Calculated properties

pyrochlore lanthanum zirconate(110) surface
functional: r2SCAN meta-GGA
surface energy: 1.34 J/m²

LaAg₃Sc₂O₆(213̄0) surface (P6₃/mcm)
functional: r2SCAN meta-GGA
surface energy: 0.82 J/m²

ZrTi3CrMn3Fe4 (Pm), (112) surface
functional: r2SCAN meta-GGA
surface energy: 2.24 J/m²

arsenic(III) telluride(301) surface (Ia3̄)
functional: r²SCAN+D4
remark: may be polar
surface energy: 0.32 J/m²